Q: What does HSE06 give for a neutral Nb vacancy (site 1 of 2) in Nb3WMo4 (P4/mmm) (32-atom cell)?
A: The near-Fermi-level density of states (DOS, window half-width ≈ 0.4 eV) is 0.547 states/eV per atom.

Task: estimate the HISS result for a neutral platinum-on-germanium antisite (PtGe) (7-fold site) in PdNi₅PtGe₄ (P3m1, #156) (33-atom cell).
Answer: near-Fermi-level density of states (DOS, window half-width ≈ 0.4 eV) 0.378 states/eV per atom

Q: What does PBEsol give for sodium on the tantalum site (Na_Ta) in C15 TaV₂ (Fd3̄m, #227) (1 in 8) (remark: doubtful)?
A: The near-Fermi-level density of states (DOS, window half-width ≈ 0.4 eV) is 1.182 states/eV per atom.

Q: What does PBEsol give for germanium on the silicon site (GeSi) in CaMnFeSi₂ (I4̄m2, #119) (10% Ge)?
A: The near-Fermi-level density of states (DOS, window half-width ≈ 0.4 eV) is 0.630 states/eV per atom, the near-E_F spin polarization is -29.70 %, the total spin magnetic moment of the cell is 15.04 μ_B and the maximum site-projected spin moment is 2.020 μ_B.